Computed values

According to r2SCAN+rVV10, AgAlP2S6 in C2 has a density of 3.19 g/cm³, an energy above competing phases of -14 meV/atom and a cohesive energy of 3.77 eV/atom.
At the r2SCAN+rVV10 level, BiSc6S4 in P63/mmc shows a density of 4.61 g/cm³, an energy above competing phases of 78 meV/atom, a cohesive energy of 5.33 eV/atom and a states at Fermi level of 0.59 per eV per atom.
Experimentally, CdSe (P63mc) has a density of 5.6 g/cm³ (cadmoselite (β)) and a cohesive energy of 484 kJ/mol (heats of formation). According to r2SCAN+rVV10, wurtzite CdSe in P63mc has a density of 5.59 g/cm³, an energy above competing phases of -376 meV/atom and a cohesive energy of 2.74 eV/atom.
Experiment gives YSb (Fm-3m) a density of 5.97 g/cm³ (298 K) and a cohesive energy of 911 kJ/mol, or 4.72 eV per atom (heats of formation). At the r2SCAN+rVV10 level, rock-salt yttrium antimonide shows a density of 5.92 g/cm³, an energy above competing phases of -293 meV/atom, a cohesive energy of 4.97 eV/atom and a states at Fermi level of 0.11 per eV per atom.
At the r2SCAN+rVV10 level, Sc5Ga2Sb in I4/mcm shows a density of 4.74 g/cm³, an energy above competing phases of 9 meV/atom, a cohesive energy of 4.48 eV/atom and a states at Fermi level of 0.82 per eV per atom.
According to r2SCAN, SrNi2Ge2 in I4/mmm has a density of 6.52 g/cm³, an energy above competing phases of -16 meV/atom, a cohesive energy of 4.29 eV/atom and a states at Fermi level of 0.59 per eV per atom.
Measurements on K3Cr(O2)4 (I-42m) find a density of 2.89 g/cm³ (tetragonal). At the r2SCAN level, potassium tetraperoxochromate(V) in I-42m shows a density of 2.92 g/cm³, an energy above competing phases of 220 meV/atom and a cohesive energy of 3.67 eV/atom.
At the r2SCAN level, Mo4GaAlC2 in P-6m2 shows a density of 7.92 g/cm³, an energy above competing phases of 58 meV/atom, a cohesive energy of 5.67 eV/atom and a states at Fermi level of 0.54 per eV per atom.
According to r2SCAN+rVV10, SrGaAsO in P63mc has a density of 5.04 g/cm³, an energy above competing phases of -82 meV/atom and a cohesive energy of 4.55 eV/atom.
At the r2SCAN level, CuPt2S4 in P2/m shows a density of 7.71 g/cm³, an energy above competing phases of -8 meV/atom and a cohesive energy of 4.31 eV/atom.
At the r2SCAN+rVV10 level, BaPb3O4 in P-62c shows a density of 8.42 g/cm³, an energy above competing phases of -13 meV/atom and a cohesive energy of 4.58 eV/atom.
At the LDA level, Sn2Te2Se in R-3m shows a density of 6.81 g/cm³, an energy above competing phases of 24 meV/atom and a states at Fermi level of 0.36 per eV per atom.
Experiment gives CuAu (tetra-auricupride, P4/mmm) a density of 15.03 g/cm³. According to r2SCAN+rVV10, L10 CuAu has a density of 15.12 g/cm³, an energy above competing phases of -9 meV/atom, a cohesive energy of 4.03 eV/atom and a states at Fermi level of 0.28 per eV per atom.
In experiments on Zr3N4 (phase not stated), the density is 5.9 g/cm³. According to r2SCAN+rVV10, Zr3N4 in Pnma has a density of 6.34 g/cm³, an energy above competing phases of -37 meV/atom and a cohesive energy of 7.18 eV/atom.
At the r2SCAN level, Mg3ZnTe4 in P-43m shows a density of 4.16 g/cm³, an energy above competing phases of 14 meV/atom and a cohesive energy of 2.88 eV/atom.
Experimentally, NaNbO3 (orthorhombic, Pbcm) has a density of 4.55 g/cm³. According to r2SCAN, NaNbO3 in Pna21 has a density of 4.60 g/cm³, an energy above competing phases of -48 meV/atom and a cohesive energy of 5.95 eV/atom.